DFT results

cyclo[CH(O)CHCHCHCHCH]* → cyclo[CCHCH(O)CHCHCH]* + H* on Ru(0001) by harmonic transition-state theory on rev-vdW-DF2 (remark: this method missed its lab check on barriers) => log₁₀ of the forward rate constant kf (s⁻¹) at 200 °C 5.8, log₁₀ of the forward rate constant kf (s⁻¹) at 300 °C 7.1, log₁₀ of the forward rate constant kf (s⁻¹) at 400 °C 8.1, base-10 logarithm of the per-site reverse rate constant in s⁻¹ at 300 °C and unit coverages 8.6